Computed values

crystal, space group, method, magnetic moment per atom [μ_B/atom], experimental value
Sc1 Sn4 Ti6, R-3m, r2SCAN, 0.58, -
O12 P4 V1, Pbcn, r²SCAN+U, 0.06, -
V5 Zn2, I4/mmm, r2SCAN, 0.00, -
NiRuRh2, P4/mmm, r2SCAN, 0.29, -
KLi3Fe(C2O4)3, C2/c, r²SCAN+U, 0.17, -
B2 F8 Mn1, Pnma, r²SCAN+U, 0.00, -
B1 Ir1 Rh1, Fdd2, r2SCAN, 0.09, -
Br2 Cl6 Mo1 Tl3, P-1, r²SCAN+U+rVV10, 0.00, -
Ba1 O9 V4, P2/c, r²SCAN+U, 0.00, -
V3Fe5, Cmmm, r2SCAN, 0.88, -
Br6 Ga1 Na2 Pu1, R3, r²SCAN+rVV10, 0.50, -
La2 Ni1 Rh4 Sb3, P-4m2, r2SCAN, 0.08, -
Ce1 N6 Th5, C2/m, r2SCAN, 0.00, -
Ni1 Pt4 Rh3, C2/m, r2SCAN, 0.35, -
Co, P4132, r2SCAN, 1.81, "Co (phase not stated): saturation moment per atom 1.72 μB (saturation, low temperature)"
Co3 Fe1 Sc4, I4/mmm, r2SCAN, 0.13, -
Mn2Ni2IrPtAl2, P-4m2, r2SCAN, 1.22, -
Ba1 Mn1 O6 Rh1, P312, r2SCAN, 0.00, -
Ac1 Cs1 S4 V1, P21/m, r²SCAN+rVV10, 0.00, -
SrY(BO3)2, R-3, r2SCAN, 0.10, -
Sr3NiIr2O9, P-3m1, r²SCAN+U, 0.40, -
Co4 Fe3, R3m, r2SCAN, 2.28, -
Rb3Np3TiS8, R-3m, r²SCAN+rVV10, 0.00, -
C3 S2 Y6, C2/m, r2SCAN, 0.07, -